First-principles data

GaP (gallium(III) phosphide), Hg-for-Ga substitution, charge 0, spin 1/2, about Cs symmetry, nucleus: P with 4 Ga at 2.36 Å, 7.84 Å from the atom with the most spin, mean of 2 alike / r2SCAN on HSE06 geometries (remark: probably depends on the cell's size; sensitive to the k-mesh; the isotropic part lacks core polarization) / isotropic ³¹P hyperfine coupling constant: 12.9 MHz / dipolar ³¹P hyperfine coupling T (A∥ = A_iso + 2T): 8.73 MHz
InP (indium(III) phosphide), H at an interstitial site, charge 0, spin 1/2, about C3v symmetry, nucleus: P with 4 In at 2.55 to 2.58 Å, 2.58 Å from the atom with the most spin, mean of 3 alike / HSE06 (remark: this charge is never the stable one; the isotropic part lacks core polarization) / isotropic ³¹P hyperfine coupling constant: 166 MHz / dipolar ³¹P hyperfine coupling T (A∥ = A_iso + 2T): 18.6 MHz